Simulation summary

According to r2SCAN, cubic Sc-Ti-Co compound ScTiCo$_{4}$ (space group F-43m, #216) has a bulk modulus of 156 GPa.